Computed values

Ca and Hf co-doped wurtzite AlN (16.7% and 16.7% of cation sites, respectively), stress-free, Al32Ca8Hf8N48 SQS supercell, one configuration, monodomain / r2SCAN (remark: the same calculation in r2SCAN+rVV10 missed its lab check) / piezoelectric constant d33: 12.6 pm/V / piezoelectric constant d31: -5.3 pm/V / piezoelectric constant d15: -3.6 pm/V / piezoelectric constant d33,f of a clamped film (along c): 7.18 pm/V
wz-Al0.83Sc0.17N with a cation-site Gd concentration of 16.7%, stress-free, Al32Sc8Gd8N48 SQS supercell, one configuration, monodomain / PBEsol (remark: the same calculation in r2SCAN+rVV10 missed its lab check) / piezoelectric constant d33: 19.5 pm/V / piezoelectric constant d31: -7.8 pm/V / piezoelectric constant d15: -4.5 pm/V / piezoelectric constant d33,f of a clamped film (along c): 10.46 pm/V
wurtzite Al0.75Sc0.25N with Lu on 4.17% of the cation sites, stress-free, one quasi-random Al34Sc12Lu2N48 cell, single domain / r2SCAN+rVV10 (remark: this method missed its lab check) / piezoelectric constant d33: 16.0 pm/V / piezoelectric constant d31: -6.0 pm/V / piezoelectric constant d15: -2.7 pm/V / piezoelectric constant d33,f of a clamped film (along c): 9.48 pm/V
wz-AlN with a cation-site Fe concentration of 16.7%, stress-free, Al40Fe8N48 SQS supercell, one configuration, monodomain / r2SCAN+rVV10 (remark: this method missed its lab check; an electronic state is unsure) / piezoelectric constant d33: 5.4 pm/V / piezoelectric constant d31: -2.3 pm/V / piezoelectric constant d15: -2.4 pm/V / piezoelectric constant d33,f of a clamped film (along c): 3.90 pm/V
wz-Ga0.75Sc0.25N with a cation-site B concentration of 12.5%, stress-free, Ga30Sc12B6N48 SQS supercell, one configuration, monodomain / r2SCAN+rVV10 (remark: this method missed its lab check) / piezoelectric constant d33: 13.4 pm/V / piezoelectric constant d31: -5.0 pm/V / piezoelectric constant d15: -2.2 pm/V / piezoelectric constant d33,f of a clamped film (along c): 8.47 pm/V
wurtzite GaN with Dy on 8.33% of the cation sites, stress-free, one quasi-random Ga44Dy4N48 cell, single domain / PBEsol (remark: the same calculation in r2SCAN+rVV10 missed its lab check) / piezoelectric constant d33: 4.8 pm/V / piezoelectric constant d31: -2.3 pm/V / piezoelectric constant d15: -3.6 pm/V / piezoelectric constant d33,f of a clamped film (along c): 3.30 pm/V
wz-Al0.75Sc0.25N with a cation-site Y concentration of 8.33%, stress-free, Al32Sc12Y4N48 SQS supercell, one configuration, monodomain / LDA (remark: the same calculation in r2SCAN+rVV10 missed its lab check) / piezoelectric constant d33: 24.8 pm/V / piezoelectric constant d31: -9.3 pm/V / piezoelectric constant d15: -3.5 pm/V / piezoelectric constant d33,f of a clamped film (along c): 12.72 pm/V
wurtzite AlN with C on 4.17% of the anion sites and O on 4.17% of the anion sites, stress-free, Al48C2N44O2 cell, single domain / r2SCAN (remark: the same calculation in r2SCAN+rVV10 missed its lab check) / piezoelectric constant d33: 5.5 pm/V / piezoelectric constant d31: -2.2 pm/V / piezoelectric constant d15: -2.4 pm/V / piezoelectric constant d33,f of a clamped film (along c): 4.22 pm/V
Sr and Ge co-doped wurtzite AlN (8.33% and 8.33% of cation sites, respectively), stress-free, Al40Sr4Ge4N48 SQS supercell, one configuration, monodomain / PBEsol (remark: the same calculation in r2SCAN+rVV10 missed its lab check) / piezoelectric constant d33: 6.3 pm/V / piezoelectric constant d31: -2.6 pm/V / piezoelectric constant d15: -4.7 pm/V / piezoelectric constant d33,f of a clamped film (along c): 4.54 pm/V
wurtzite GaN with Mg on 6.25% of the cation sites and compensating vacancies on 2.08% of the N sites, stress-free, Ga45Mg3N47 SQS supercell, one configuration, monodomain / r2SCAN+rVV10 (remark: this method missed its lab check) / piezoelectric constant d33: 3.3 pm/V / piezoelectric constant d31: -1.7 pm/V / piezoelectric constant d15: -3.7 pm/V / piezoelectric constant d33,f of a clamped film (along c): 2.36 pm/V
wz-GaN with a cation-site Dy concentration of 4.17%, stress-free, Ga46Dy2N48 SQS supercell, one configuration, monodomain / r2SCAN+rVV10 (remark: this method missed its lab check) / piezoelectric constant d33: 3.4 pm/V / piezoelectric constant d31: -1.7 pm/V / piezoelectric constant d15: -3.6 pm/V / piezoelectric constant d33,f of a clamped film (along c): 2.39 pm/V
Al/V co-substituted Pca2₁ HfO2 (Al on 6.25% of cation sites, V on 6.25% of cation sites), at zero stress, single quasirandom Hf28Al2V2O64 supercell without domain walls, tensor axes: 1 long axis, 3 along P (P = 0 in fluorite) / LDA (remark: not checked against measurements; uncertain, as one strain is very soft) / piezoelectric constant d33: -2.6 pm/V / piezoelectric constant d31: -5.4 pm/V / piezoelectric constant d32: -1.6 pm/V / piezoelectric constant d15: -3.2 pm/V / piezoelectric constant d24: 10.6 pm/V